Calculated properties

- atomic H coadsorbed with 9.1 preadsorbed O atoms per nm² on Ir(211), 1.09 nm² cell: rev-vdW-DF2 (remark: the layer rearranges into a lower form than its reference; the search may have missed a lower arrangement of the layer) q_Bader(ads) -0.07 e, adsorption-induced work function change -0.02 eV, top harmonic vibrational frequency of the adsorbed species 1524 cm-1
- Pd in place of one Al atom 4.0 Å below the Al-terminated Al3Ta(110) surface: rev-vdW-DF2 Pd height above the topmost atoms of the clean surface -3.85 Å, off-site displacement of Pd 0.12 Å, Pd–Al nearest-neighbour distance 2.73 Å, Pd–Ta nearest-neighbour distance 2.75 Å, Pd Bader charge -1.47 e, Δr_max (host atoms) 0.16 Å
- zinc-blende GaAs, sulfur–gallium defect pair (S_{As}–Ga_{As}), charge +1, spin 1, about Cs symmetry, nucleus: Ga with 1 Ga at 2.39 Å, 2 As at 2.47 Å and 1 S at 2.50 Å, 2.39 Å from the atom with the most spin: PBEsol on HSE06 geometries (remark: the ground state is unsure) atomic spin population (Voronoi partitioning) 0.015 electrons
- InAlP₂ (P-4m2) with 1.56% of the P sites occupied by Si (3.4×10²⁰ cm⁻³), ordered alloy, periodic array of neutral dopants, at the undoped r2SCAN lattice, no spin-orbit coupling: LAK on r²SCAN geometries (remark: not checked against measurements) calculated Eg (undoped host) 2.322 eV
- hydroxylated m-HfO₂(-111) surface (OH coverage: 2.3 nm⁻² terminal, 2.3 nm⁻² bridging), band of the twist of CH2 bonded to C and Si (mixed with the rock of CH3 bonded to C; the lower in wavenumber of 2 such; one mode per cell) at the reacting site after the step O-H* + Si(nPr)Cl3 → O-Si(nPr)Cl2* + HCl, 1.3 nm² cell: PBEsol (remark: not checked against measurements; the product may have lower forms; rough, from few k-points) IR intensity per cell summed over both in-plane directions 21 km/mol
- wurtzite AlN (space group P63mc), Li on Al's site next to Mg on Al's site, charge 0, spin 3/2, about Cs symmetry, nucleus: N with 3 Al at 1.89 to 1.92 Å and 1 Li at 2.12 Å, 3.46 Å from the atom with the most spin, mean of 2 alike: PBEsol on HSE06 geometries ¹⁴N isotropic hyperfine coupling constant 4.05 MHz, dipolar hyperfine coupling T of ¹⁴N (A∥ = A_iso + 2T) 8.44 MHz, ¹⁴N NQCC 3.90 MHz, atomic spin population (Voronoi partitioning) 0.561 electrons
- the reaction CH3CHCH2* → CH2CHCH2* + H* on Pt(111): harmonic transition-state theory on rev-vdW-DF2 (remark: this method missed its lab check on barriers) decadic logarithm of the forward rate coefficient in s⁻¹ at 200 °C 5.8, decadic logarithm of the forward rate coefficient in s⁻¹ at 300 °C 6.9, decadic logarithm of the forward rate coefficient in s⁻¹ at 400 °C 7.8, common logarithm of the rate constant of the back reaction in s⁻¹ per site, at 300 °C and unit coverages 4.9, log10 of the reactive uptake coefficient per gas-surface collision at T = 300 °C 0.0
- cubic diamond (C), nitrogen–arsenic defect pair (N_{C}–As_{C}), charge +1, spin 1/2, about Cs symmetry, nucleus: C with 4 C at 1.48 to 1.55 Å, 1.48 Å from the atom with the most spin, mean of 2 alike: PBEsol on HSE06 geometries isotropic ¹³C hyperfine coupling constant -18.9 MHz, dipolar ¹³C hyperfine coupling constant T (A∥ = a_iso + 2T) 1.27 MHz, atomic spin population (Voronoi partitioning) 0.007 electrons
- CuCl₂ (001), reaction Cu* + Cl* + iPrOH(g) → Cu(OiPr)* + HCl(g) at a top Cu atom (originally bonded to 4 Cl), 1.67 nm² cell: rev-vdW-DF2//r²SCAN+rVV10 (remark: not checked against measurements; a lower magnetic state may exist; its electronic state is in doubt) ΔE of ligand uptake 0.59 eV
- diamond-cubic Ge, lithium–aluminum defect pair (Liᵢ–Al_{Ge}), at the measured lattice, charge 0, C3v symmetry, local vibrational mode: the 3rd highest of 4, 2-fold degenerate: PBEsol harmonic wavenumber for a supercell of 64 lattice sites with single-k-point sampling 334 cm-1
- ZnO (space group P63mc) with 1.39% Ti occupancy of the Zn sites (5.9×10²⁰ Ti atoms per cm³), periodic array of neutral dopants, at the undoped r2SCAN lattice, no spin-orbit coupling: r2SCAN (remark: the same calculation in HSE06 missed its lab check) calculated band gap change of the undoped host at the same electron concentration in a jellium background -0.025 eV, shift of the absorption edge to higher energy in the dopant-free host with the same number of extra electrons in jellium 1.335 eV, m*_opt (undoped host + jellium, same electron concentration) 0.469 m_0, unscreened plasma energy ħω_p of the undoped host at the same electron density in jellium 1.86 eV
- threefold-coordinated C adatom atop a second-layer C, bonded to three Si and carrying a dangling bond, near the SiO₂/4H-SiC interface on the polar faces, 0.5 Å into the amorphous SiO2 from interface 1, the Si face, (0001), of 4H-SiC against SiO2, total charge 0, reaction: among the atoms of C• + H2O, a step that breaks Si-C and O-H and forms C-H: HSE06 (remark: one path at one site in one model; the start is hardly a minimum; not checked against measurements) total-energy change from initial to final state -3.21 eV
- amorphous In-Zn oxide (In:Zn = 5:1), O atom (neighbours In at 2.09 Å (which has 5 O), In at 2.13 Å (5 O), In at 2.20 Å (6 O), In at 2.28 Å (5 O)), defect-free, quenched sample 2, 1 eV broadening, energy scale calibrated to ZnO's measured peak: r²SCAN with half a core hole (remark: such values missed their lab check; a learned potential made the glass) oxygen K-edge photoabsorption onset (defined by σ reaching 0.25 Mb) 531.23 eV, E_centroid (O K-edge XAS, 528–548 eV) 538.53 eV, 1st peak energy in O K-XANES (of 2 peaks) 533.0 eV, photon energy of O K-edge absorption peak 2 of 2 539.1 eV
- amorphous Ga-Zn oxide (Ga:Zn = 1:2), O atom (bonded to 1 Ga and 3 Zn; 3.04 Å from the defect) at interstitial H (charge -1; as H on metal; nearest metals Zn at 1.6 Å, Zn at 1.7 Å, Zn at 2.0 Å, Zn at 2.7 Å and Zn at 3.4 Å): HSE06 on r²SCAN geometries (remark: such values missed their lab check; a learned potential made the glass; usually not the lowest form at this charge) ¹⁷O NMR quadrupolar coupling parameter C_Q -3.61 MHz
- the gas-phase insertion SiCl4 + GeH2 → GeH2ClSiCl3: ωB97M-V//ωB97X-D3(BJ) (remark: this method missed its lab check on activation energies) enthalpy of activation at 298 K (singlet pathway, from separated reactants) 12.1 kJ/mol
- the reaction CoCp2(g) + 20 H2O(g) → Co(s) + 10 CO2(g) + 25 H2(g): optB88-vdW//rev-vdW-DF2 (remark: this method missed its lab check, putting depositions too far uphill) electronic energy of reaction 6.37 eV, free energy change of the reaction at 200 °C, 1 bar of each gas -4.78 eV, free energy change of the reaction at 300 °C, 1 bar of each gas -6.21 eV, free energy change of the reaction at 400 °C, 1 bar of each gas -7.71 eV
- amorphous InGaO_x (In/Ga = 2/1), O atom (bonded to 3 In and 1 Ga; 2.85 Å from the defect) at interstitial H (charge -1; as H on metal; nearest metals In at 1.8 Å, In at 2.0 Å, Ga at 2.7 Å, In at 3.5 Å and In at 3.6 Å): r2SCAN (remark: such values missed their lab check; a learned potential made the glass; usually not the lowest form at this charge; includes a lasting rearrangement of the glass) ¹⁷O NMR quadrupolar coupling parameter C_Q -3.16 MHz, electric-field-gradient (EFG) asymmetry η 0.74
- amorphous InZnO_x (In/Zn = 2/1), Zn atom (neighbours O at 1.91, 1.97, 2.04 and 2.06 Å; nearest metal Zn at 2.89 Å; 3.25 Å from the defect) at interstitial H (charge +1; as a hydroxyl; nearest metals Zn at 2.4 Å, In at 2.6 Å, In at 2.8 Å, In at 2.9 Å and In at 3.0 Å): LAK ΔSCF on r²SCAN geometries (remark: not checked against measurements; a learned potential made the glass; the structure isn't a minimum in HSE06; without the cell's charged background, about 0.2 eV higher per unit of positive charge) Zn 2p XPS binding energy shift vs. the mean over Zn atoms in the defect-free film 0.57 eV
- InAl3As4 (space group P-43m), Zr on In's site, an ordered alloy: DD-RSH-CAM (remark: less sure for a partly filled d or f shell; a lower state may be missing; a charge may not be stable; this method missed its lab check) acceptor ionization energy (0/−) 2.20 eV, (0/−) defect level below the bottom of the conduction band 0.06 eV
- ZrHfO₄ (space group Pc), hafnium-site platinum, polar orthorhombic phase, Hf and Zr in alternate (001) planes, charge +1, spin 1/2, about C1 symmetry, nucleus: O with 1 Pt at 2.03 Å, 2 Zr at 2.13 to 2.28 Å and 1 Hf at 2.47 Å, 3.16 Å from the atom with the most spin: HSE06 site-projected net spin of p character (PAW sphere) 0.030 electrons
- Si-Ge bond oxidation in an aqueous medium with H₂O₂ as the oxidizing agent (SiGe represented by a Si(GeH₃)(OH)₂-GeH₃ cluster), 2 further explicit waters, etchant at 1 mol/L, multistep oxidation: ωB97M-V/SMD//B3LYP-D4 (remark: this method missed its lab check; a lower path may exist; ωB97M-V's barriers for Ge and SiGe are far above those from measured etch rates) gas-phase ΔEel part of the activation Gibbs energy at 25 °C 55.8 kJ/mol, contribution of implicit solvation to the free energy of activation at 25 °C -5.9 kJ/mol, zero-point correction to the Gibbs free energy barrier at 25 °C -1.5 kJ/mol, thermal enthalpy contribution to ΔG‡ at 25 °C -1.2 kJ/mol, entropic barrier −TΔS‡ at 25 °C 53.9 kJ/mol
- InAlP2 (P-4m2) with Si on 3.12% of the In sites (3.4×10²⁰ cm⁻³), ordered alloy, periodic array of neutral dopants, at the undoped r2SCAN lattice, no spin-orbit coupling: r2SCAN (remark: the same calculation in HSE06 missed its lab check) calculated doping-induced band gap change between the host-like band edges -0.051 eV
- amorphous In-Ga-Zn oxide (In:Ga:Zn = 1:2:1), 19 O atoms (those within 4 Å of the defect) at an O vacancy with one H 3.5 Å away (charge -1; as H on metal; the missing O was bonded to 1 In and 2 Ga; the metals nearest to the vacant site are In at 1.5 Å, Ga at 1.7 Å, In at 2.6 Å, Ga at 2.9 Å and Ga at 3.2 Å): r2SCAN (remark: not checked against measurements; a learned potential made the glass; metals trap two of the electrons, and in HSE06 such forms are almost never as stable as charge +1; without the cell's charged background, about 0.2 eV higher per unit of positive charge) average defect-induced change in the initial-state O 1s binding energy of the same atoms -0.27 eV
- bare Cu(111) slab, C atom (bonded to H, N and 2 C; one of 2 alike) of intact adsorbed (di-sec-butylamino)silane, coverage 1.14 per nm²: PBEsol ΔSCF on r²SCAN+rVV10 geometries (remark: not checked against measurements; the hole is probably overscreened in this small cell) core-level C 1s binding-energy shift (relative to C bonded to H, N and 2 C in gaseous SiH3(NsBu2), after adding the adsorbate-free surface's work function) -0.66 eV